crystal & space group & system & theory & result & lab value \\
\hline
K2S & Fm-3m, cubic & at 8 GPa & DFT (PBEsol) & shear modulus (Hill average) 6.63 GPa; Young's modulus (Hill average) 19.07 GPa; elastic constant C11 63.59 GPa; elastic constant C12 46.24 GPa; elastic constant C44 5.53 GPa & - \\
zinc-blende AlAs & - & -3.6% strain applied along the [110] axis & DFT (PBEsol) & electron effective mass 0.31 electron masses & unstrained AlAs (F-43m): electron mass = 0.71 m_e (low temperature) \\